Computed values

- orthorhombic TiCuAl₄ [Cmmm], Li_{Cu}, 1 in 4: PBEsol substitution energy 0.6 eV
- wurtzite AlP [P6₃mc], Pb_{Al}, 1 in 18: LDA (remark: doubtful: it includes the strain energy of another functional's geometry) substitution energy 2.5 eV
- CuAu-I ordered In₀.₅Ga₀.₅As [P4̄m2], Si_{Ga}, 1 in 8: PET-OMAD-S (machine-learned potential) substitution energy 0.7 eV
- In6Ga2PAs7 [Pm], Zn substituting for Ga (next to 3 As and 1 P), 1 in 4: LDA (remark: doubtful: it includes the strain energy of another functional's geometry) substitution energy 0.7 eV
- trigonal WSSe [P3m1], Bi_{Se} (site 1 of 4), 1 in 12: PET-OMat-S+D3(BJ) (machine-learned potential) substitution energy 2.0 eV
- monoclinic Ag₅CuSn₂ [Pm], Au_{Ag} (site 1 of 5), 1 in 20: PBEsol substitution energy -0.1 eV
- cubic CuNi₇ [Fm3̄m], Zn_{Ni} (next to 12 Ni), 1 in 28: PBEsol substitution energy -0.4 eV
- orthorhombic ordered Si₀.₅Sn₀.₅ [Imm2], Mg_{Si} (site 2 of 3), 1 in 15: MACE-MPA-0 (machine-learned potential) substitution energy 0.3 eV
- hexagonal ordered Ta₀.₂Nb₀.₈N [P6̄m2], W_{Ta}, 1 in 4: PET-MAD-S 1.6 (machine-learned potential) substitution energy 2.1 eV
- orthorhombic YAlPAs [Pmm2], S_{P}, 1 in 8: r2SCAN+SOC (remark: doubtful: it includes the strain energy of another functional's geometry) substitution energy -0.8 eV
- hexagonal WVO₄ [P6̄m2], F_{O} (next to 3 W), 1 in 16: PBE+D3(BJ) substitution energy 1.5 eV
- hexagonal ordered W₀.₅Mo₀.₅Te₂ [P6̄m2], Se_{Te} (next to 3 W), 1 in 16: rVV10 substitution energy -0.6 eV
- SnSi3 [R-3m], In substituting for Sn, 1 in 8: LDA (remark: doubtful: it includes the strain energy of another functional's geometry) substitution energy 0.3 eV
- orthorhombic MgSiN2 [Pna21], S substituting for N (site 1 of 2), 1 in 16: MACE-MPA-0 (machine-learned potential) substitution energy 2.0 eV
- icosahedral boron arsenide (B₆As), Te_{As}, 1 in 4: LDA (remark: doubtful: it includes the strain energy of another functional's geometry) substitution energy 3.0 eV
- rhombohedral ordered In₀.₅Ga₀.₂₅Al₀.₂₅As [R3m], Hg_{Ga}, 1 in 4: PBEsol (remark: doubtful: it includes the strain energy of another functional's geometry) substitution energy 1.2 eV
- 6R-TaS₂ [R3m], Br_{S} (site 4 of 4), 1 in 16: r2SCAN+rVV10 substitution energy -0.2 eV
- trigonal InAl₂N₃ [P3m1], Ga_{Al} (site 1 of 4), 1 in 12: PBEsol substitution energy 1.7 eV
- tetragonal ordered Ge₀.₁Si₀.₉ [I4̄], Bi_{Ge}, 1 in 4: PET-MAD-S 1.6 (machine-learned potential) substitution energy 1.4 eV
- damiaoite (PtIn₂), Ir_{Pt}, 1 in 8: r2SCAN substitution energy 0.9 eV
- tetragonal ZnGa₂O₄ [I4₁/amd], Au_{Zn}, 1 in 4: SevenNet-0 (machine-learned potential) substitution energy 4.2 eV
- monoclinic PbSn₂O₃ [P2₁/m], Au_{Sn} (site 2 of 2), 1 in 8: r2SCAN (remark: doubtful: it includes the strain energy of another functional's geometry) substitution energy 2.6 eV
- orthorhombic Y₂Sc₃N₅ [Immm], Si_{N} (next to 4 Sc and 2 Y), 1 in 15: PBEsol substitution energy 6.3 eV
- ordered Zr₀.₇₅Hf₀.₂₅Se₂, Br_{Se} (site 2 of 6) in a sheet, 1 in 24: LDA (remark: doubtful: it includes the strain energy of another functional's geometry) substitution energy -0.1 eV